1. a-SiC:H with 42 at.% H (modeled as Si40C44H60), one Xe atom, single-cell bottleneck, center-to-nearest-atom distance 1.45 Å in the pristine glass, closest approach 2.53 Å between Xe and H: r²SCAN on r²SCAN+rVV10 geometries (remark: not checked against measurements; the glass is a bond-switching model) barrier to permeation (highest point of the easiest path through the glass, relative to the free gas) 2.56 eV, barrier to diffusion (highest point of the easiest path through the glass, relative to the lowest site) 2.07 eV
2. the reaction AlFI* → AlF* + I* on Al/Rh-terminated RhAl(110): r²SCAN+rVV10//rev-vdW-DF2 (remark: this method puts whole depositions too far uphill; a pose with a barely broken bond is lower) reaction energy (each species adsorbed separately) -0.69 eV
3. gaseous MgCl(OH), name: chloro(hydroxo)magnesium: ωB97M-V without VV10//ωB97X-D3(BJ) dipole moment 1.99 D
4. Ir(cyclo[CCH2CH2CHCHCH2CH2CH])(EtCp) adsorbed on Si-terminated IrSi(011) (axes b < a < c): optB88-vdW//rev-vdW-DF2 (remark: the same calculation in rev-vdW-DF2 missed its lab check) formation energy (against Ir(s), CH4(g) and H2(g)) 13.67 eV
5. amorphous 2:2:1 indium-gallium-zinc oxide, O atom (bonded to 2 In, 1 Ga and 1 Zn at 1.85 to 2.28 Å), defect-free quenched configuration #3: DFT (r2SCAN) (remark: such values missed their lab check; a learned potential made the glass) quadrupole coupling C_Q of ¹⁷O 2.85 MHz, field-gradient asymmetry η 0.82
6. beta-nickel monoaluminide, ruthenium atom occupying an aluminum lattice site: RPBE (remark: not checked against measurements) relaxation volume 1.5 Å³, slope of the formation energy with tensile biaxial strain in the (001) plane -10 meV/%, slope of the formation energy with tensile strain under uniaxial stress along [100] -3 meV/%
7. amorphous Si3N4 with surface densities of 4.3 NH2 and 4.3 NH per nm², tricarbonyl(trimethylenemethane)ruthenium adsorbed on a full inhibitor layer of CF3COOH (bound by CF3COOH + NH2* → C2O2F3* + NH3; 3.4 per nm²), 1.16 nm² surface unit cell, gas-phase pressure of 10 Pa: transition-state theory on HSE06-D3(BJ)//r²SCAN+rVV10 (remark: not checked against measurements; one patch of a glass that a learned potential made; the slab has a lower form; with estimated vibrations) log10 of the equilibrium fractional coverage by the intact molecule, ignoring reactions (250 °C) -10.3
8. the reaction Rh(EtCp)(chd)* + O* → Rh(cyclo[C(CHCH3)CHCHCHCH])(chd)* + OH* on Rh(211), chd: 1,3-cyclohexadiene: harmonic transition-state theory on rev-vdW-DF2 (remark: this method missed its lab check on barriers) log10 of the forward rate constant in s⁻¹ (200 °C, per site at unit coverages) -13.5, log10 of the forward rate constant in s⁻¹ (300 °C, per site at unit coverages) -8.8, log10 of the forward rate constant in s⁻¹ (400 °C, per site at unit coverages) -5.4, log10 of the backward rate constant in s⁻¹ (300 °C, per site at unit coverages) -21.0
9. magnesium-doped HfO2 in the polar Pca2_1 phase, Mg on 6.25% of cation sites with compensating V_O on 3.12% of O sites, zero external stress, single Hf30Mg2O62 SQS cell, concerted ferroelectric switching via tetragonal geometry: r²SCAN+rVV10 (remark: the tetragonal structure is distorted) volume per cation site (at the transition state) 33.03 Å³, calculated band gap (at the transition state) 4.72 eV
10. V on Rh(110) in pseudomorphic registry: RPBE (remark: the same calculation in r2SCAN+rVV10 missed its lab check on wetting) energy per atom to add monolayer 1 from the unstrained bulk metal (negative if it wets) -0.63 eV, energy per atom to add monolayer 2 from the unstrained bulk metal 0.43 eV, energy per atom to add monolayer 3 from the unstrained bulk metal -0.20 eV, change in surface energy from the first monolayer, against the bulk metal -0.96 J/m², binding energy per atom of the first monolayer against free atoms (positive if bound) 5.46 eV, energy per atom to bury the first monolayer under the substrate's top layer -0.47 eV
11. N_O in amorphous In-Ga-Zn-O (In:Ga:Zn = 2:1:1), charge +1, as N bonded to an O, with O bonded to Zn at 1.91 Å, In at 2.28 Å, In at 2.33 Å, and N bonded to In at 2.16 Å, In at 2.18 Å, In at 2.20 Å: DFT (r2SCAN) (remark: a learned potential made the glass) O-N bond length 1.555 Å, highest harmonic wavenumber of the defect's atoms, with the host held 776 cm-1, Bader charge of that O -0.92 e, Bader charge of that N -0.92 e
12. gas-phase abstraction pathway from TiCl4 + SiCl3 to TiCl3 + SiCl4: r²SCAN-D4//ωB97X-D3(BJ) (remark: the same calculation in ωB97M-V missed its lab check on activation energies) activation enthalpy at 298 K (from separated reactants, doublet path) 1.6 kJ/mol
13. amorphous In-Ga-Zn oxide (In:Ga:Zn = 1:2:1), In atom (bonded to 6 O; 3.95 Å from the defect) at an O vacancy (charge +2; the missing O was bonded to 3 Ga; nearest metals Ga at 2.5 Å, Ga at 2.6 Å, Ga at 2.8 Å, Zn at 3.5 Å and Ga at 3.6 Å): DFT (r2SCAN) (remark: not checked against measurements; a learned potential made the glass; includes a lasting rearrangement of the glass; without the cell's charged background, about 0.2 eV higher per unit of positive charge; with the core hole its sign may differ) initial-state In 1s binding-energy shift (relative to its element's mean in the defect-free film) 0.04 eV, initial-state In 1s binding-energy shift (relative to the same atom without the defect) -0.07 eV
14. alpha-TeO2 in P41212, Hf on Te's site: DD-RSH-CAM (remark: this charge state isn't settled) distance from the Hf atom to its nearest neighbour, O (charge +3) 2.06 Å, displacement of the Hf atom from the lattice site (charge +3) 0.94 Å, distance from the Hf atom to its nearest neighbour, O (charge 0) 1.91 Å, displacement of the Hf atom from the lattice site (charge 0) 0.01 Å, distance from the Hf atom to its nearest neighbour, O (charge -2) 1.98 Å, displacement of the Hf atom from the lattice site (charge -2) 0.20 Å
15. monoclinic hafnium oxide in P21/c, phosphorus atom occupying an oxygen lattice site, O sublattice position coordinated by 3 Hf atoms, mean separation 2.08 Å, total spin magnetization 1 μB (charge state +2), 0 μB (charge state +1), metastable state of the +1 defect: hybrid DFT (HSE06) (remark: it has rearranged away from the named sites; one charge is never the lowest (negative U); such barriers missed their lab check, and real ones can be far lower) classical capture barrier from the configuration-coordinate curves (electron capture at charge +2) 1.22 eV, Marcus capture barrier (electron capture at charge +2) 1.13 eV
16. the reaction CH2C(C)CH2* + O* → CH2C(C)CH* + OH* on Ru(0001): harmonic transition-state theory on r²SCAN+rVV10//rev-vdW-DF2 (remark: the same calculation in rev-vdW-DF2 missed its lab check on barriers) log10 of the forward rate constant in s⁻¹ (200 °C, per site at unit coverages) -5.0, log10 of the forward rate constant in s⁻¹ (300 °C, per site at unit coverages) -1.9, log10 of the forward rate constant in s⁻¹ (400 °C, per site at unit coverages) 0.4, log10 of the backward rate constant in s⁻¹ (300 °C, per site at unit coverages) 4.9
17. initially bare Cu(111), after adsorbing 18.2 Br per nm², reaction Br(g) → Br(surface), 0.66 nm² cell: rev-vdW-DF2//r²SCAN+rVV10 (remark: r2SCAN+rVV10 missed its lab check; a rebuilt layer, which a real surface needn't reach) mean reaction energy (from zero up to this coverage) -2.19 eV
18. bare β-Ga2O3(010), reaction Ga* + Htfac(g) → Ga(tfac)* + H* (on O) (tfac = trifluoroacetylacetonate) at a top Ga atom (originally bonded to 3 O), 1.37 nm² cell: r²SCAN+rVV10 (remark: not checked against measurements; the surface is metastable, as it has a lower form) reaction energy of the ligand's uptake -3.30 eV
19. zinc-blende BP in F-43m, La on B's site, neutral, La relaxed off the site, 1e20 defects/cm³: HSE06 (partly with r²SCAN force constants) + T-matrix and Boltzmann transport (remark: the same calculation in r2SCAN missed its lab check; from a small supercell, whose images affect the defect strongly; rough, as an atom is too loosely held to be harmonic; the force constants are rough) lattice thermal conductivity at 200 K 119 W/(m K), lattice thermal conductivity at 400 K 86.8 W/(m K), lattice thermal conductivity at 600 K 71.0 W/(m K)
20. tetragonal P42/nmc ZrO2 with Y substituting 6.25% of the cation sites and charge-compensating vacancies on 1.56% of the O sites, coherent with the (111) plane of the polar phase at +1% biaxial strain, in its own most stable orientation, one SQS supercell (Zr30Y2O63): DFT (PBEsol) (remark: the same calculation in r2SCAN+rVV10 missed its lab check) energy relative to the polar Pca21 film -1.0 meV per formula unit
21. gas-phase EI fragmentation pathway FeCl(CO)4 + e⁻ → [FeCl(CO)3]⁺ + CO + 2e⁻: r²SCAN-D4//ωB97X-D3(BJ) (remark: not checked against measurements) thermochemical threshold energy at 0 K 9.83 eV
22. Ru(dmbd)(CO)2 adsorbed on Ru/Si-terminated CsCl-type RuSi(110), dmbd: 2,3-dimethylbutadiene: r²SCAN+rVV10//rev-vdW-DF2 (remark: the same calculation in rev-vdW-DF2 missed its lab check) formation energy (against Ru(s), CH4(g), H2O(g) and H2(g)) 8.31 eV
23. a-Ga-Zn-O (cation ratio Ga:Zn = 1:2), Zn atom (bonded to 4 O at 1.92 to 2.00 Å), defect-free quenched configuration #2: r²SCAN with semicore states (remark: such values missed their lab check; a learned potential made the glass) quadrupole coupling C_Q of ⁶⁷Zn 16.9 MHz
24. CH2OH/Mo(321) adsorption system: rev-vdW-DF2 net Bader charge on the adsorbate -0.42 e, work function change on adsorption (one adsorbate per 1.11 nm²) -0.24 eV, highest harmonic wavenumber of the adsorbate 3396 cm-1
25. gas-phase dissociation SiCpMe2⁺ → SiMe2⁺ + Cp: ωB97M-V//ωB97X-D3(BJ) (remark: not checked against measurements) dissociation energy at 0 K 4.24 eV
26. aluminum nitride in P63mc, I1 stacking fault on (0001), with a periodicity of 47 Å: DFT (r2SCAN) (remark: not checked against measurements) calculated band gap narrowing 0.051 eV, valence band edge relative to the perfect crystal's 0.012 eV, conduction band edge relative to the perfect crystal's -0.039 eV
27. indium phosphide in F-43m, one-dimensional strain normal to (111), laterally clamped: HSE06 on r²SCAN geometries (remark: not checked against measurements) ideal strength in uniaxial strain (estimated at r2SCAN's peak strain) 12.1 GPa
28. zinc-blende gallium antimonide, indium atom occupying a gallium lattice site, N_defect = 1E+20 cm-3, zero defect charge: r²SCAN + T-matrix and Boltzmann transport (remark: this method missed its lab check) mean phonon-defect scattering rate from the force-constant change alone (0.5 THz) 0.0069 ns⁻¹, mean phonon-defect scattering rate from the force-constant change alone (1 THz) 0.20 ns⁻¹, mean phonon-defect scattering rate from the force-constant change alone (1.5 THz) 9.3 ns⁻¹, mean phonon-defect scattering rate from the force-constant change alone (2 THz) 11 ns⁻¹, mean phonon-defect scattering rate from the force-constant change alone (3 THz) 0.31 ns⁻¹
29. gaseous CH2NH2, name: aminomethyl radical: ωB97X-D3(BJ) zero-point energy 1.371 eV, lowest harmonic wavenumber 446 cm-1, highest harmonic wavenumber 3682 cm-1
30. Si(100)-(2×1):Cl with one Cl per dimer atom, reaction Cl* + GeH4 → H* + GeH3Cl, 1.18 nm² supercell: r²SCAN+rVV10 (remark: not checked against measurements) reaction energy (from the separated reactants to the adsorbed products) 0.27 eV, reaction energy (from the separated reactants to the separated products) 0.25 eV
31. InGaZnO4 in the R3m structure with 11.1% Hf occupancy of the Zn positions (dopant density 1.4×10²¹ cm⁻³), ordered uncharged dopants in a crystal with separate gallium and zinc layers, r2SCAN-optimized lattice of the undoped material, spin-orbit effects ignored: TASK on r²SCAN geometries (remark: not checked against measurements) number of free electrons per dopant 2
32. one Pt atom on free-standing monolayer 1H-WSe2 with two neighbouring Se vacancies in the upper face: HSE06+rVV10 on r²SCAN+rVV10 geometries (remark: the same calculation in r2SCAN+rVV10 missed its lab check; the path crosses beside the opening) energy relative to the free atom (at the transition state for passing through) -1.37 eV, energy relative to an adatom on the pristine sheet (at the transition state for passing through) 1.21 eV